When the reaction C-H* + RuO4 → C-(RuO4·H)* at a full inhibitor layer of pivalic acid (bound by tBuCOOH + OH* → C5H9O2* + H2O; 0.7 per nm²) on methylated a-SiO2 representing SiOCH, with surface densities of 2.8 nm⁻² for Si-CH3 and 1.4 nm⁻² for OH (at a gas pressure of 10 Pa, in a 1.45 nm² simulation cell) is calculated with transition-state theory on HSE06-D3(BJ)//r2SCAN+rVV10 (remark: not checked against measurements; one patch of a glass that a learned potential made; the slab may have a lower form; with estimated vibrations), the log10 of the site-normalised net rate (s⁻¹) at 150 °C, parallel reactions not considered is -8.6, the log10 of the site-normalised net rate (s⁻¹) at 250 °C, parallel reactions not considered is -6.9 and the log10 of the site-normalised net rate (s⁻¹) at 350 °C, parallel reactions not considered is -5.7.